| crystal | space group | case | functional | remark | E_f [eV] |
|---|---|---|---|---|---|
| Hf₄C₃Sb | #194 | V_C⁰ defect (site 1 of 2), 48-atom cell, from the pure elements | PBEsol | doubtful | 1.73 |
| Mg₆ZnIn₂ | #189 | V_In⁰ defect, 27-atom cell, from the pure elements | optB86b-vdW | doubtful: it includes the strain energy of another functional's geometry | 1.08 |